tetragonal Al3Zr, (100) slab, thickness t = 8.0 Å by DFT-r2SCAN → density of states within about 0.2 eV of the Fermi energy 0.469 states/eV per atom